{"formula": "InMo2O8Tl", "sg": "Pnma, #62", "xc": "r²SCAN", "shortest Mo–O bond length [Å]": 1.72, "shortest In–O bond length [Å]": 2.13, "shortest Tl–O bond length [Å]": 2.63}
{"formula": "La4Pt3Sn", "sg": "Pmm2, #25", "xc": "r²SCAN", "electric field gradient (EFG) Vzz at tin nuclei [×10²¹ V/m²]": -7.60, "ηQ(Sn)": 0.14}